Calculated properties

According to DD-RSH-CAM, CoNbSi [F4̄3m] (lattice parameters set to VCoSi values) has a magnetic moment of 0.00 μB/atom.
According to PET-OMat-S (machine-learned potential), Zn₄MgSeTe₄ [Imm2] has a lowest q = 0 optical phonon frequency ν_opt (minus sign if imaginary) of 37.25 cm⁻¹, a κ_l,avg (300 K) of 7.346 W/(m·K) and an average lattice thermal conductivity of the isotopically pure crystal at 300 K of 7.550 W/(m·K).
At the r2SCAN+D3(BJ)-ATM level, In₆Zr [Fm3̄m] shows a DOS near E_F (about ±0.2 eV) of 0.493 states/eV per atom.
According to rVV10, ScV3O4Cl4 [Fmm2] has a ΔE_f of -2.27 eV/atom.